Computed values

Within PBEsol, AgPb2ClBr4 (space group C2/m, #12) is found to have an a-axis lattice constant of 12.93 Å, a unit-cell edge length b of 4.172 Å, a c lattice constant of 8.696 Å, a density of 6.755 g/cm3, an average nearest-neighbor distance of 2.877 Å and a ∠(a, c) of the conventional cell of 113.2 deg.
The (010) surface plane of Cu2CdIn2Se5 (space group Cm, #8) (film 6.2 angstroms in thickness) was studied in PBEsol, where its ionization energy equals 4.63 eV.
A neutral Te vacancy (V_Te) (site 1 of 3) in Pb5CdSe3Te3 (space group P3m1, #156) (simulation box of 36 atoms) was studied in AM05, where its computed E_gap (HOMO-LUMO) equals 0.206 eV.
Within HSEsol, the (100) surface plane of InAl5As6 (space group C2, #5) (film 18.3 angstroms in thickness) is found to have a computed band gap of 1.58 eV.
Ta substituting for Sc (next to 8 Sc and 4 Y) in Y2Sc3 (space group I4/mmm) (1 in 15) was studied in r2SCAN, where its DOS within ~0.4 eV of EF equals 1.547 states/eV per atom.
Within PBEsol+SOC, the (010) surface plane of PuNiC2 (space group Amm2, #38) (film 6.8 angstroms in thickness) is found to have a surface formation energy of 2.35 J/m2.
The (010) surface of Pb2CdSeTe2 (space group Imm2) (12.4 Å film) was studied in r2SCAN+SOC, where its computed min. direct gap equals 0.371 eV.
ordered Al0.75In0.25As0.25Sb0.75 (space group Cm, #8) was studied in r2SCAN, where its reciprocal of the direction-averaged inverse hole effective mass equals 0.182 m_e, its VRH shear modulus G equals 31.97 GPa, its Young's modulus (Voigt–Reuss–Hill average) equals 80.74 GPa, its formation energy referenced to the I-42m phases of In4AsSb3 and Al4AsSb3 equals 2.826 meV atom⁻¹, its Poisson's ratio νH in the Hill approximation equals 0.263 and its empirical-model Hv equals 4.827 GPa.
Within HSE06, Sc4C3 (space group I-43d, #220) is found to have a computed largest eigenvalue gap in the neighborhood of the Fermi level of 1.046 eV and a computed E_gap (HOMO-LUMO) of 1.046 eV.
Within HSE06, InAl2Sb3 (space group C2, #5) is found to have a smallest interatomic separation of 2.665 Å.
The (110) surface plane of HfTaMn2 (space group P4/mmm, #123) (film 4.3 angstroms in thickness) was studied in BEEF-vdW, where its magnetic moment equals 0.69 μB/atom.
Within r2SCAN, a Si substitutional on As (Si_As) (site 3 of 4) in ordered In0.875Al0.125P0.5As0.5 (space group Pm, #6) (25% Si doping) is found to have an a-axis lattice constant of 7.287 Å, a unit-cell edge length b of 4.164 Å, a c lattice constant of 14.03 Å, an average nearest-neighbor distance at the 4-coordinate dopant site of 2.589 Å and a volume change per atom of -0.462 %.
A Nb substitutional on Sb (Nb_Sb) (6-fold site) in Sb4Te3 (space group R-3m, #166) (1 of 28 replaced) was studied in r2SCAN+rVV10 (remark: doubtful: the moment doesn't fit the electron count, so bands are partly filled on this k-mesh), where its total spin moment ms of the cell equals 2.494 Bohr magnetons and its maximum atom-resolved spin moment equals 1.713 Bohr magnetons.
Within vdW-DF-cx, the (100) surface plane of ordered Si0.5Ge0.5 (space group Pmma, #51) (H-terminated 7.8 Å slab) is found to have an EA of 3.42 eV.
Ni2B (space group I4/mcm) was studied in PBEsol+DMFT, where its computed band gap equals 0.00 eV. Experimentally, it has a band gap of 0 eV (metallic, no gap).
The (100) surface of Zr2AuAg (space group I4/mmm) (10.6 Å film) was studied in r2SCAN+SOC, where its DOS within ~0.2 eV of EF equals 1.185 states/eV per atom.